Crystal; System; Functional; Remark; (+1/0) charge transition level above the VBM of Si0.75Ge0.25 [eV]
Ge vacancy near the SiO2/Si0.75Ge0.25(001) interface (Si0.75Ge0.25 strained to Si); d_int = 2.1 Å in Si0.75Ge0.25 (interface #1), 1NN shell: 1 Ge, 3 Si; TASK; "one site in one model; one charge is only metastable; the defect moves or rebonds away from this site; includes a wider rearrangement of the stack; its rebonding leaves an atom further out short of a bond; the same calculation in HSE06 missed its lab check"; -0.42